Calculations on an O atom (bonded to 2 Ga and 1 Zn; 2.91 Å from the defect) at interstitial H (charge -1; as H on metal; nearest metals Ga at 1.6 Å, Zn at 2.2 Å, Zn at 2.6 Å, Ga at 3.1 Å and Ga at 3.2 Å) in a-In–Ga–Zn–O with cation ratio In:Ga:Zn = 1:2:1 with HSE06 on r2SCAN geometries (remark: such values missed their lab check; a learned potential made the glass; usually not the lowest form at this charge; includes a lasting rearrangement of the glass) yield a ¹⁷O C_Q of 5.20 MHz. Calculations on an O atom (bonded to 2 In and 2 Zn; 3.34 Å from the defect) at an O vacancy (charge 0; the missing O was bonded to 2 In and 1 Zn; nearest metals Zn at 1.6 Å, In at 1.7 Å, In at 1.8 Å, In at 3.3 Å and Zn at 3.6 Å) in amorphous InZnO_x (In/Zn = 1/2) with LAK on r2SCAN geometries (remark: such values missed their lab check; a learned potential made the glass) yield a ¹⁷O C_Q of 1.64 MHz. With r2SCAN meta-GGA, we obtain for an O atom (bonded to 2 In and 2 Zn; 3.17 Å from the defect) at an O vacancy holding two H (charge 0; as two H on metals; the missing O was bonded to 3 In and 1 Zn; nearest metals In at 2.0 Å, In at 2.1 Å, Zn at 2.5 Å, In at 2.6 Å and Zn at 3.2 Å) in a-In–Ga–Zn–O with cation ratio In:Ga:Zn = 2:1:3 (remark: such values missed their lab check; a learned potential made the glass) a ¹⁷O C_Q of -3.30 MHz and a quadrupolar asymmetry of 0.63. Calculations on an O atom (bonded to 4 In; 3.30 Å from the defect) at an O vacancy with one H 2.1 Å away (charge -1; as H on metal; the missing O was bonded to 3 In; the metals nearest to the vacant site are In at 1.7 Å, In at 1.8 Å, In at 2.2 Å, In at 3.6 Å and In at 3.9 Å) in amorphous InZnO_x (In/Zn = 5/1) with HSE06 on r2SCAN geometries (remark: such values missed their lab check; a learned potential made the glass; the structure isn't a minimum in HSE06; metals trap two of the electrons, and in HSE06 such forms are almost never as stable as charge +1) yield a ¹⁷O C_Q of 2.98 MHz. Calculations on an O atom (bonded to 3 In and 1 Zn; 3.72 Å from the defect) at two interstitial H from a split H2 (charge 0; as one H on metal and a hydroxyl; the metals nearest to either H are Zn at 1.8 Å, In at 2.0 Å, Zn at 2.5 Å, In at 2.6 Å and In at 2.6 Å) in amorphous InZnO_x (In/Zn = 2/1) with LAK on r2SCAN geometries (remark: such values missed their lab check; a learned potential made the glass) yield a ¹⁷O C_Q of 1.85 MHz. With r2SCAN meta-GGA, we obtain for an O atom (bonded to 2 In and 2 Ga; to 1 In and 2 Ga without the defect; 2.59 Å from the defect) at an O vacancy with one H 2.3 Å away (charge -1; as H on metal; the missing O was bonded to 1 In and 2 Ga; the metals nearest to the vacant site are Ga at 1.7 Å, In at 1.7 Å, Ga at 2.2 Å, Zn at 3.2 Å and In at 3.2 Å) in a-In–Ga–Zn–O with cation ratio In:Ga:Zn = 2:1:1 (remark: such values missed their lab check; a learned potential made the glass; it may ionize in a larger cell; metals trap two of the electrons, and in HSE06 such forms are almost never as stable as charge +1; the sign means little, as η is near 1) a ¹⁷O C_Q of 2.87 MHz and a quadrupolar asymmetry of 0.96. With LAK on r2SCAN geometries, we obtain for an O atom (bonded to 1 In, 1 Ga and 1 Zn; 3.33 Å from the defect) at an O vacancy with one H 3.6 Å away (charge -1; as H on metal; the missing O was bonded to 2 In and 1 Zn; the metals nearest to the vacant site are Zn at 1.4 Å, Ga at 1.5 Å, In at 2.4 Å, Zn at 2.9 Å and Zn at 3.5 Å) in amorphous InGaZnO4 (cooled at 3 K/ps) (remark: such values missed their lab check; a learned potential made the glass; metals trap two of the electrons, and in HSE06 such forms are almost never as stable as charge +1) a ¹⁷O C_Q of 4.76 MHz. With LAK on r2SCAN geometries, we obtain for an O atom (bonded to 1 In and 2 Ga; 3.00 Å from the defect) at an O vacancy (charge 0; the missing O was bonded to 2 In and 1 Ga; nearest metals In at 1.8 Å, Ga at 1.8 Å, In at 2.5 Å, Ga at 3.6 Å and Ga at 3.6 Å) in amorphous InGaO_x (In/Ga = 1/2) (remark: such values missed their lab check; a learned potential made the glass) a ¹⁷O C_Q of 5.93 MHz. With r2SCAN meta-GGA, we obtain for an O atom (bonded to 1 In and 2 Ga; 3.08 Å from the defect) at an O vacancy (charge +2; the missing O was bonded to 2 Ga and 1 Zn; nearest metals Ga at 1.8 Å, Zn at 1.9 Å, Ga at 2.7 Å, In at 3.1 Å and Zn at 3.1 Å) in amorphous In-Ga-Zn oxide (In:Ga:Zn = 1:3:6) (remark: such values missed their lab check; a learned potential made the glass) a ¹⁷O C_Q of 3.52 MHz and a quadrupolar asymmetry of 0.81. With HSE06 on r2SCAN geometries, we obtain for an O atom (bonded to 2 Ga and 2 Zn; 3.24 Å from the defect) at an O vacancy (charge +2; the missing O was bonded to 1 In, 1 Ga and 2 Zn; nearest metals Ga at 1.9 Å, Zn at 2.3 Å, Zn at 2.3 Å, In at 2.8 Å and Zn at 3.4 Å) in a-In–Ga–Zn–O with cation ratio In:Ga:Zn = 1:3:2 (remark: such values missed their lab check; a learned potential made the glass) a ¹⁷O C_Q of 2.90 MHz. With HSE06 on r2SCAN geometries, we obtain for an O atom (bonded to 3 Ga at 1.86 to 1.96 Å) in amorphous In-Ga-Zn oxide (In:Ga:Zn = 1:4:1) (defect-free, quenched sample 7) (remark: such values missed their lab check; a learned potential made the glass) a ¹⁷O C_Q of 6.72 MHz. With LAK on r2SCAN geometries, we obtain for an O atom (bonded to 3 In and 1 Ga; to 3 In without the defect; 3.20 Å from the defect) at interstitial H (charge -1; as a hydroxyl; nearest metals In at 2.6 Å, In at 2.6 Å, In at 2.9 Å, In at 3.2 Å and In at 3.5 Å) in amorphous InGaO_x (In/Ga = 3/1) (remark: such values missed their lab check; a learned potential made the glass; metals trap two of the electrons, and in HSE06 such forms are almost never as stable as charge +1) a ¹⁷O C_Q of 2.22 MHz. Calculations on an O atom (bonded to 3 Ga; 3.77 Å from the defect) at an O vacancy holding one H (charge +1; as H on metal; the missing O was bonded to 3 Ga; nearest metals Ga at 1.7 Å, Ga at 1.9 Å, Ga at 2.8 Å, Ga at 2.9 Å and Ga at 3.2 Å) in Ga₂O₃ in the amorphous state with LAK on r2SCAN geometries (remark: such values missed their lab check; a learned potential made the glass) yield a ¹⁷O C_Q of 4.57 MHz. With r2SCAN meta-GGA, we obtain for an O atom (bonded to 3 Ga at 1.85 to 1.91 Å) in amorphous Ga-Zn oxide (Ga:Zn = 1:1) (defect-free, quenched sample 7) (remark: such values missed their lab check; a learned potential made the glass) a ¹⁷O C_Q of 5.57 MHz and a quadrupolar asymmetry of 0.11. With LAK on r2SCAN geometries, we obtain for an O atom (bonded to 2 Ga and 1 Zn; 3.01 Å from the defect) at interstitial H (charge -1; as H on metal; nearest metals Ga at 1.6 Å, Ga at 2.5 Å, Zn at 2.6 Å, Ga at 2.9 Å and Ga at 3.1 Å) in amorphous GaZnO_x (Ga/Zn = 2/1) (remark: such values missed their lab check; a learned potential made the glass; usually not the lowest form at this charge) a ¹⁷O C_Q of 4.89 MHz. With r2SCAN meta-GGA, we obtain for an O atom (bonded to 3 In and 1 Zn; 3.16 Å from the defect) at interstitial H (charge +1; as a hydroxyl; nearest metals Zn at 2.4 Å, Zn at 2.4 Å, In at 2.7 Å, In at 2.9 Å and Ga at 3.0 Å) in a-In–Ga–Zn–O with cation ratio In:Ga:Zn = 3:1:1 (remark: such values missed their lab check; a learned potential made the glass) a ¹⁷O C_Q of -1.53 MHz and a quadrupolar asymmetry of 0.42.